DFT results

According to PBEsol on HSE06 geometries, Be on Al's site next to C on N's site in wurtzite AlN [P63mc] (charge -1, spin 1/2, about C3v symmetry, nucleus: Al with 4 N at 1.88 to 1.90 Å, 4.32 Å from the atom with the most spin, mean of 6 alike) has a ²⁷Al CQ of 2.12 MHz and an atomic spin population (Voronoi partitioning) of 0.002 electrons.